Computed values

Within PBEsol, WCs$_{2}$O$_{2}$S$_{2}$ (C2/c, no. 15) (biaxially strained by -2.25% in the (001) plane) is found to have a lowest optical phonon at the zone centre (negative if imaginary) of 23.08 cm⁻¹, a mean electronic relative permittivity of 3.424 and a long-wavelength refractive index (mean over directions) of 1.851. Within BEEF-vdW, LiNaO (Cmmm, no. 65) is found to have a calculated band gap of 1.5 eV. Within PBEsol on HSE06 bands + spin-orbit coupling, CuPt-ordered In$_{0.5}$Ga$_{0.5}$P (R3m, no. 160) is found to have a hole mobility at 300 K (in the basal plane) of 279.6 cm²/(V s), a hole mobility at 300 K (along c) of 92.42 cm²/(V s), a hole mobility at 300 K (in the strained plane, on average) of 186.0 cm²/(V s) and a hole mobility at 300 K (normal to the strained plane) of 279.6 cm²/(V s). As measured, In0.5Ga0.5P (alloy, F-43m) has a hole mobility of 40 cm²/(V s) (1e+18 carriers per cm³, 300 K, p-type, Zn-doped). Within r2SCAN+rVV10, ordered CdS$_{0.5}$Te$_{0.5}$ (Pmn2$_{1}$, no. 31) is found to have a density of 5.431 g/cm³, a mean distance to the nearest neighbour of 2.605 Å, a lattice constant a of 4.374 Å, a lattice constant b of 8.786 Å, a lattice constant c of 6.118 Å and a mean distance from the Cd site to its 3 nearest neighbours of 2.637 Å. Within PBEsol+SOC, Zr$_{3}$ON (R-3, no. 148) is found to have a density of states within about 0.2 eV of the Fermi level of 0.496 states/eV per atom. Within MACE-MPA-0+D3(BJ) (machine-learned potential), ordered La$_{2}$Se$_{2.75}$S$_{0.25}$ (Pm, no. 6) is found to have a volume of 27 Å³/atom. V$_{2}$W (Fd-3m, no. 227) was studied in mBEEF, where its density of states within about 0.2 eV of the Fermi level equals 0.518 states/eV per atom. Within vdW-DF-cx, Sn$_{2}$PtSe$_{6}$ (R-3, no. 148) (remark: doubtful: the gap is so narrow that the bands may be inverted) is found to have a hole mass (harmonic mean over directions) of 0.201 m_e.